Simulation summary

With r²SCAN, we obtain for Ba2MgO3 (space group P-3m1) a conduction-band effective mass of 0.58 m_0.
Calculations on MgNi5 (space group Cmmm) with MACE-MPA-0 (machine-learned potential) (remark: without LO-TO splitting) yield a highest phonon wavenumber at q = 0 (without LO–TO splitting) of 317 cm^-1.